| Formula | System | Functional | Remark | Result |
|---|---|---|---|---|
| one additional C atom incorporated in an amorphous Ru70Ta30 matrix | in one cell, at the most stable site, with nearby atoms Ru 1.98, Ru 2.01, Ru 2.12, Ru 2.14, Ta 2.15, Ta 2.31 Å away, without zero-point energy | RPBE on rescaled r2SCAN geometries | not checked against measurements; a learned potential made the glass | per-atom solution energy at the ground-state site, relative to diamond -0.26 eV |
| one additional N atom incorporated in an amorphous W4N matrix | in one cell, at the most stable site, with nearby atoms W 2.03, W 2.04, W 2.05, W 2.05, W 2.16 Å away, without zero-point energy | r2SCAN | not checked against measurements; a learned potential made the glass | absorption energy per atom at the most stable site relative to N2 gas -1.58 eV |
| one additional Cl atom incorporated in an amorphous Ti35Al15N50 matrix | in one cell, at the most stable site, with nearby atoms Ti 2.39, Ti 2.47, Ti 2.52, Al 2.71, N 2.72, Ti 2.90, Ti 2.95 Å away, without zero-point energy | RPBE on rescaled r2SCAN geometries | not checked against measurements; a most stable site has a host atom moved to another place, and a lower one may have been missed; a learned potential made the glass | absorption energy per atom at the most stable site relative to Cl2 gas -0.59 eV |
| one additional Ar atom incorporated in an amorphous Ti37Al27C36 matrix | mean over cells, without zero-point energy | RPBE on rescaled r2SCAN geometries | not checked against measurements; a site's energy may be too low, if the glass itself settled; a most stable site has a host atom moved to another place, and a lower one may have been missed; the glass itself settled at a site, which makes this unsure; a learned potential made the glass | incorporation energy at the most stable site per atom, relative to Ar gas 3.89 eV |
| one additional F atom incorporated in an amorphous Hf41Si11N48 matrix | in one cell, at the most stable site, with nearby atoms Hf 2.10, Hf 2.15, N 2.67 Å away, without zero-point energy | RPBE on rescaled r2SCAN geometries | not checked against measurements; a learned potential made the glass | absorption energy per atom at the most stable site relative to F2 gas -5.16 eV |
| one additional F atom incorporated in an amorphous Ta50N32O18 matrix | mean over cells, without zero-point energy | r2SCAN | not checked against measurements; a site's energy may be too low, if the glass itself settled; a cell of the glass isn't fully settled; a most stable site has a host atom moved to another place, and a lower one may have been missed; a learned potential made the glass | absorption energy per atom at the most stable site relative to F2 gas -4.51 eV |
| one additional B atom incorporated in an amorphous Ti37Al27C36 matrix | in one cell, at the most stable site, with nearby atoms C 1.63, Ti 2.32, Ti 2.35, Ti 2.36, Ti 2.38, Ti 2.43, Ti 2.48 Å away, without zero-point energy | PBEsol on rescaled r2SCAN geometries | not checked against measurements; a most stable site has a host atom moved to another place, and a lower one may have been missed; a learned potential made the glass | solution energy per atom at the lowest-energy site, referenced to α-rhombohedral B -0.78 eV |
| one additional He atom incorporated in an amorphous Ta2N matrix | mean over cells, without zero-point energy | r2SCAN | not checked against measurements; a cell of the glass isn't fully settled; a most stable site has a host atom moved to another place, and a lower one may have been missed; a learned potential made the glass | incorporation energy at the most stable site per atom, relative to He gas 1.23 eV |